Simulation summary

formula & space group & case & method & cell volume per atom [Å^3/atom] \\
\hline
PbCdTe2 & R-3m & (11-20) biaxial strain, ε = +0.5% & PBEsol & 30.0 \\